According to GGA-PBE, In6Ga2BAl3Sb12 in P1 (remark: doubtful: it includes the strain energy of another functional's geometry) has a mixing energy relative to In2GaAlSb4 and In2BAlSb4 in the Cm structure of -1.234 meV/atom.
According to GGA-PBEsol, In6GaB2Al3Sb12 in P1 has a mixing energy relative to In2GaAlSb4 and In2BAlSb4 in the Cm structure of -2.320 meV/atom.